Calculations on the (001) surface plane of Co4Cr (space group #87) (6.9 Å film) with r2SCAN meta-GGA (remark: doubtful: the cells may be in different spin or electronic states, so their differences needn't come from the stated change) yield a net moment of 1.83 μB per atom. Calculations on the (001) surface of AuSn4Sb (space group C2/c) (11.8 Å film) with PET-OMAD-S (machine-learned potential) yield a surface energy of 0.38 J/m². With r2SCAN meta-GGA, we obtain for Mo2Ti2Se7Te (space group #6) (remark: doubtful: it includes the strain energy of another functional's geometry) an energy of formation of -0.80 eV per atom. Calculations on PtV7 (space group #229) with r2SCAN meta-GGA yield a density of states within about 0.4 eV of the Fermi level of 1.101 states/eV per atom. Calculations on Rh replacing Si in Ba3SiO5 (space group #140) (1 in 4) with r2SCAN+rVV10 yield a net spin moment of the cell of 1 μB and a largest spin moment on one atom of 0.470 μB. Calculations on the (11-20) surface plane of IrKF6 (space group #166) (3.8 Å film) with r2SCAN meta-GGA yield a surface energy of 0.11 J/m². With PET-OMat-S+D3(BJ) (machine-learned potential), we obtain for Se replacing S (site 2 of 3) in CuY3GeS7 (space group #173) (1 in 28) a substitution energy of 0.58 eV. With r2SCAN meta-GGA, we obtain for Mg3RuRh2Sn3 (space group P-62m) a density of states within about 0.4 eV of the Fermi level of 0.450 states/eV per atom. With HSE12s, we obtain for Se replacing As in a sheet of AsP3 (1 in 12) (remark: doubtful) an ionization potential of 5.86 eV. With r2SCAN meta-GGA, we obtain for Ge substituting for Sb in La3SbO3 (space group C2/m) (16.7% Ge) a lattice constant a of 13.98 Å, a lattice constant b of 4.064 Å, a lattice constant c of 12.45 Å, a mean distance from the doped site to its 21 nearest neighbours of 3.794 Å and a change in volume per atom of -0.324 %. Calculations on CoFe8 (space group #139) with DFT (PBEsol) yield a net moment of 2.23 μB per atom. With PBEsol+DMFT, we obtain for a neutral Sc antisite on the Co site in Au2CoSc3 (space group #123) (24-atom cell) a largest lasting moment of a d shell in the paramagnet of 0.272 μB and a largest instantaneous moment of a d shell of 1.470 μB. Calculations on the (11-20) surface of RuNiCu2 (space group R3m) (3.9 Å film) with DFT (PBEsol) yield a mean distance to the nearest neighbour of 2.395 Å, a distance between the film's outermost nuclei of 2.430 Å and a shortest distance between two atoms of 2.307 Å. Calculations on Zn6CdMgS8 (space group #111) with r2SCAN meta-GGA yield a lattice constant a of 5.485 Å and a lattice constant c of 10.97 Å. With DSH, we obtain for As replacing N in HfNH (space group #216) (7.69% As) a calculated widest gap near the Fermi level of 2.330 eV and a calculated gap between filled and empty levels of 2.330 eV. With r2SCAN-L, we obtain for Cd2MgS2Te (space group #8) a volume of 27.6 Å³ per atom.